Computed values

Crystal & Space group & Case & Functional & Result \\
\hline
Mg$_{8}$TeS$_{3}$Se$_{4}$ & No. 166 & - & PBEsol & elastic modulus C$_{12}$ 36.27 GPa; elastic modulus C$_{13}$ 36.94 GPa; elastic modulus C$_{33}$ 125.3 GPa; elastic modulus C$_{44}$ 45.35 GPa; ν (Hill average) 0.224; polycrystalline longitudinal sound velocity 5.738 km/s \\
(010)-oriented TaWSi$_{4}$ surface & No. 65 & t$_{film}$ = 12.0 Å & PBEsol & work function Φ 4.35 eV \\